{"formula": "orthorhombic Ti2Ni3Ir3", "sg": "No. 47", "xc": "DFT-r2SCAN", "reflectance at 450 nm [%]": 65, "reflectance at 550 nm [%]": 65, "reflectance at 633 nm [%]": 63, "reflectance at 650 nm [%]": 63}